Simulation summary

Formula & Symmetry & Method & Formation energy [eV per atom] \\
\hline
Ca3Ir3In & Cmcm & r²SCAN & -0.51 \\
trigonal InMoO4 & P-3m1, trigonal & r²SCAN & -1.91 \\
hexagonal Nb3IrB4 & P-6m2, hexagonal & r²SCAN & -0.69 \\
monoclinic CuHg2Be2GaTe6 & C2, monoclinic & r2SCAN+rVV10 & -0.30 \\
Sr2CdS3 & P2/m & r2SCAN+rVV10 & -1.85 \\
orthorhombic Na2Sr2CaSnO6 & Fddd, orthorhombic & r²SCAN & -2.41 \\
monoclinic HgCdGeS4 & Pc, monoclinic & HSE06+D3 & -0.47 \\
cubic Rb2LiLaH6 & Fm-3m, cubic & r²SCAN & -0.28 \\
tetragonal KIrGe & P4/nmm, tetragonal & r2SCAN+rVV10 & -0.04 \\
CuBe4CoO6 & P63/mmc & r2SCAN+U & -2.37 \\
rhombohedral Na2Sc3Cu4Sn4 & R-3m, rhombohedral & r2SCAN+rVV10 & -0.42 \\
tetragonal W3Mo3Ge2Si10 & P4mm, tetragonal & r²SCAN & -0.29 \\